DFT results

| formula | space group | case | theory | result |
|---|---|---|---|---|
| TlSe-type TlInS2 | I4/mcm | +3% shear deformation between [001] and [100] | r²SCAN | strain energy per atom 0.694 meV per atom; shear stress σ_s 0.301 GPa |
| orthorhombic TaNbV | Imma | ε_biax = -2.25% in the (001) plane | PET-OMat-S (machine-learned potential) | strain energy per atom 10.82 meV per atom; average in-plane stress (tensile positive) -4.703 GPa |
| tetragonal Co4NiSi10 | I4/mmm | -3% biaxial strain parallel to (110), zero out-of-plane strain | PET-OMat-S (machine-learned potential) | strain energy per atom 31.69 meV per atom; average in-plane stress (tensile positive) -13.53 GPa |
| orthorhombic TiGeO4 | Cmmm | ε_biax = -1% in the (100) plane | PET-MAD-S 1.6 (machine-learned potential) | strain energy per atom 3.867 meV per atom; average in-plane stress (tensile positive) -6.321 GPa |
| rock-salt SnTe | - | ε_biax = -1% in the (110) plane | revPBE | strain energy per atom 1.733 meV per atom; average in-plane stress (tensile positive) -0.783 GPa |
| rhombohedral ZrNb4C2N3 | R3m | ε_biax = +1.6% in the (0001) plane | PET-MAD-S 1.6 (machine-learned potential) | strain energy per atom 6.859 meV per atom; average in-plane stress (tensile positive) 6.377 GPa |
| trigonal Sn3S2Se | P-3m1 | [11-20] axis strained uniaxially by +0.5% | GGA-PBEsol | strain energy per atom 0.112 meV per atom; uniaxial stress (tension positive) 0.301 GPa |
| ZrNb5CN5 | P3m1 | +3% uniaxial strain along [11-20], other dimensions held | PET-OMat-S (machine-learned potential) | strain energy per atom 15.11 meV per atom; uniaxial stress (tension positive) 14.20 GPa |
| Ti3C2Ge | P63/mmc | +0.8% biaxial strain in the (0001) plane | PET-OMAD-S (machine-learned potential) | strain energy per atom 1.741 meV per atom; average in-plane stress (tensile positive) 2.873 GPa |
| CdZnS2 | R3m | -1% biaxial strain in the (0001) plane | optB88-vdW | strain energy per atom 1.277 meV per atom; average in-plane stress (tensile positive) -0.937 GPa |
| rutile TiO2 | - | +1.5% biaxial strain parallel to (100), zero out-of-plane strain | rigid-ion Morse (force field) | strain energy per atom 7.733 meV per atom; average in-plane stress (tensile positive) 7.630 GPa |
| trigonal Ag2CeAs2 | P-3m1 | ε_biax = -1.5% in the (10-10) plane | GGA-PBE | strain energy per atom 4.474 meV per atom; average in-plane stress (tensile positive) -2.065 GPa |